Computed values

| Compound | Symmetry | System | measured | Functional | Remark | Result |
|---|---|---|---|---|---|---|
| Cu₂SnSiS₄ | P3₁21 | - | - | r2SCANh | without LO-TO splitting | maximum zone-center phonon frequency (no LO-TO splitting) 536 cm⁻¹ |
| GaH₂P₃O₁₀·2H₂O | P2/c | - | - | HSE06+D3 | - | heat of formation -1.78 eV per atom |
| SrPt2Si | R-3m | - | - | r²SCAN | - | compression modulus 93 GPa |
| (011) NbZn₂Ga surface | Cmcm | - | - | r²SCAN | - | E_surf 1.41 J m⁻² |
| ZnSnN₂ | P4̄m2 | - | - | HSE06 | - | HSE06 conduction-band complexity factor 0.9; m_e* (HSE06, lightest direction) 0.11 m_e; effective mass m* of electrons along the axis of largest mass from the HSE06 hybrid functional 0.12 m_e; minimum same-k energy spacing from the lowest conduction band to the next near the conduction band minimum in HSE06 2.52 eV; assured electron Fermi-surface complexity factor N_v*K* at the HSE06 level 0.9; assured electron DOS mass m_de calculated with the HSE06 hybrid functional 0.11 m_e |
| ZrPtGe | F4̄3m | carriers: holes | - | PBEsol, with HSE06's band energies | - | mobility of holes along the most favourable axis, computed using full matrix elements 190 cm²/(V s); hole mobility weighted by the density-of-states effective mass to the power 3/2 230 cm²/(V s); hole transport relaxation time τ_h 75 fs; magnitude of the thermoelectric power α for hole doping of 10¹⁸ cm⁻³ within that model 470 μV K⁻¹; relative contribution of acoustic modes to the resistivity of holes, to the nearest 5% 20 %; m*_DOS,h (HSE06 bands) 1.15 m_e |
| (310) Sc₃MgC surface | Pm3̄m | - | - | LDA | - | E_surf 1.54 J m⁻² |
| La₃Ga₅O₁₂ | Ia3̄d | wavelength: 213, thickness: 1200, diameter: 40, bias: 3, gap: HSE06, bands: semilocal | - | HSE06, with r2SCAN's spin-orbit correction | - | calculated photodiode band gap 4.77 eV |
| Na3P | Fm-3m | - | Na3P (Na3As type, P63/mmc): density = 1.74 g/cm³ (298 K) | r²SCAN | - | D_calc 1.99 g cm⁻³; formation energy ΔE_cp relative to the most competing phases 52 meV atom⁻¹ |
| RaBeSiS₄ | I4̄ | - | - | time-dependent r2SCAN | - | main EELS peak energy (TDDFT) 22.0 eV |
| Sc₇As₄Te₃ | R3̄m | - | - | PBEsol | - | G-modulus 53 GPa; modulus of elasticity 131 GPa |
| CaHgO₂ | R3̄m | - | - | r2SCANh | - | net spin moment 0.00 μB/atom |
| Ca₃Al₂As₄ | C2/c | - | - | HSE06 | - | average volume per atom 24.3 Å³ per atom |
| CsRhTe₂ | P6₃/mmc | - | - | r2SCAN+rVV10 | - | average volume per atom 30.4 Å³ per atom |
| Cs₇Rb₂AuO | Cmcm | wavelength: 633, thickness: 10 | - | r2SCAN, from the optical spectrum | - | plasma frequency of the Drude term 1.66 eV |
| SrCa₂LaIr | P4/mmm | - | - | r²SCAN | - | net spin moment 0.00 μB/atom |
| AgCuCo₂O₄ | R3̄m | - | - | r2SCAN+U with the gap of HSE06, with independent particles | - | 248 nm k value of the film 1.72; refractive index n of the film at 248 nm 2.81 |
| La₂CuFeO₆ | R3̄ | - | - | HSE06 | - | maximum local moment m_max 3.86 Bohr magnetons; magnetisation μ_0M 0.30 T |
| HfTa₂As | Cmcm | - | - | r²SCAN | - | net spin moment 0.00 μB/atom |
| Pt₂SnSiSe₂ | P2₁ | temperature: 900, bands: hse06, carriers: holes, doping: 19 | - | perturbation theory (r2SCAN) | - | electronic relative permittivity ε_el provided to AMSET 18.2 |
| rock-salt CoO | - | - | formation enthalpy = -56.9 kcal/mol (298 K) | r²SCAN | - | heat of formation -1.07 eV per atom |
| LiCu₂AlS₄ | I4̄ | - | - | r²SCAN | - | minimum plasma energy over polarizations 2.38 eV; median-to-maximum ratio of the plasma frequencies along the three principal axes 0.90; solar absorptance α_s (flat surface) 65 %; visible light transmittance of a film 10 nm thick 89 %; quasi-static Q_LSPR (−ε_1/ε_2) at 633 nm 0.00; power reflection coefficient at 633 nm 11 % |
| (013) Sc₆Ag₅ surface | Immm | - | - | r²SCAN | - | E_vac − E_F 3.15 eV |
| wolframite-type MnMoO₄ | - | - | - | r²SCAN | - | net spin moment 0.00 μB/atom |